According to r²SCAN, zinc(II) sulfide [F-43m, No. 216] (sheared along [11-2] on (111), cell otherwise free to relax) has a distance between the Zn-S neighbours that the load stretches most (at 59.5% shear strain) of 2.519 Å.